Computed values

* Mo(110)/monoclinic HfO₂(010)/Mo(110) with an excess of 5.6 O atoms nm⁻², added Mg atom (bonded to 7 O at 2.02 to 2.48 Å; 3.2 Å into the monoclinic HfO2(010) from the electrode's outer plane) at Mg on Hf's site (3.2 Å into the monoclinic HfO2(010) from the electrode's outer plane) in a stack: PBEsol ΔSCF on r2SCAN geometries (remark: atoms' shifts narrowly missed their lab check; one small model of the interface; the oxide's binding energies are probably too high) Mg 2p BE (vs. EF, calibrated to one measured line) 49.61 eV